Calculated properties

Formula	Symmetry	Case	Functional	Remark	Energy difference ΔE with respect to the R-3m arrangement having 0% dissimilar-atom pairs [meV atom⁻¹]
rhombohedral Sc2InAl2N5	R3m	R3m-ordered, unlike-pair fraction 25%	vdW-DF-cx	doubtful: it includes the strain energy of another functional's geometry	-18.45